CoPt₂NiSi₄ in Pm, (010) plane strained biaxially by -3% by rev-vdW-DF2 => energy relative to the unstrained structure 16.75 meV per atom, ⟨σ_∥⟩ (tension positive) -7.065 GPa
ZrGe₃O₈ in P2/m by SevenNet-0 (machine-learned potential) => formation enthalpy -2.03 eV/atom
Cd5S2Se2Te in I-4m2 by PBEsol+D3 => average volume per atom 26.7 Å³ per atom
Cr₂OSe in P4̄m2 by DFT (PBE) (remark: not the ground state) => total magnetic moment per atom 1.45 Bohr magnetons per atom
ordered InTe₀.₂₅Se₀.₂₅S₀.₅ in Fmm2 by DFT (PBE) (remark: doubtful: it includes the strain energy of another functional's geometry) => formation enthalpy -0.38 eV/atom
Y₃In₄N₇ in C2/m by PW91 (remark: doubtful: it includes the strain energy of another functional's geometry) => formation enthalpy -0.59 eV/atom
ordered Si₀.₁₂₅Ge₀.₈₇₅ in P4̄3m, (111) plane strained biaxially by +1.6% by DFT-LDA (remark: without LO-TO splitting) => ω_max(Γ) 383 cm-1
YSc2AlN4 in I-4m2 by DFT (PBEsol) => calculated energy gap 0.30 eV